Computed values

transition-state theory on rev-vdW-DF2//r²SCAN+rVV10 predicts that the reaction O-MoCl4* + H2O2 → O-MoCl3(OOH)* + HCl (co-reactant's ligand exchange; following O-H* + MoCl5 → O-MoCl4* + HCl; the grafted Mo is bonded to one O of the surface) on alpha-cristobalite SiO2 (101) surface, single silanol coverage 4.9 /nm² (1.63 nm² cell) (remark: r2SCAN+rVV10 missed its lab check on barriers; a lower path may exist; the products lie above the transition state; the saddle may be that of another motion) has a common logarithm of the rate constant in s⁻¹ for the adsorbed reactant to cross the barrier at 400 °C of 8.8.
transition-state theory on r²SCAN+rVV10 predicts that the reaction N-Ti(NH2)(NMe2)2* + NH3 → N-Ti(NH2)2(NMe2)* + HNMe2 (co-reactant's ligand exchange; following N-H* + Ti(NMe2)4 → N-Ti(NMe2)3* + HNMe2 and then N-Ti(NMe2)3* + NH3 → N-Ti(NH2)(NMe2)2* + HNMe2; the grafted Ti is bonded to one NH of the surface) on β-Si3N4(0001) surface with 6.0 NH2/nm² and 6.0 NH/nm² (1.50 nm² cell) (remark: this method missed its lab check on barriers) has a lg(k/s⁻¹) for passage over the barrier from the adsorbed state at 300 °C of 5.0 and a lg(k/s⁻¹) for passage over the barrier from the adsorbed state at 400 °C of 6.1.
transition-state theory on HSE06-D3(BJ)//r²SCAN+rVV10 predicts that the reaction SnCl2(g) → SnCl2* (addition to dangling bonds; the Sn atom bridges the two sites) at neighbouring atoms of two dimers in one row (bare Ge and bare Ge) on bare Ge(001)-2×1 surface (2.56 nm² cell) (remark: r2SCAN+rVV10 missed its lab check on barriers; a barrierless path may exist; a lower path may exist; the saddle may be that of another motion) has a common logarithm of the rate constant in s⁻¹ for the adsorbed reactant to cross the barrier at 300 °C of 8.2, a common logarithm of the rate constant in s⁻¹ for the adsorbed reactant to cross the barrier at 400 °C of 8.9 and a common logarithm of the rate constant in s⁻¹ for the adsorbed reactant to cross the barrier at 500 °C of 9.4.
transition-state theory on RPBE//r²SCAN+rVV10 gives the reaction O-H* + AlEt3 → O-AlEt2* + C2H6 (first ligand exchange) on a-InGaZnO4 (6.9 OH/nm²) (1.16 nm² cell) (remark: r2SCAN+rVV10 missed its lab check on barriers; one patch of a glass that a learned potential made) a lg(k/s⁻¹) for passage over the barrier from the adsorbed state at 100 °C of 10.0, a lg(k/s⁻¹) for passage over the barrier from the adsorbed state at 200 °C of 10.5, a lg(k/s⁻¹) for passage over the barrier from the adsorbed state at 300 °C of 10.9 and a lg(k/s⁻¹) for passage over the barrier from the adsorbed state at 400 °C of 11.1.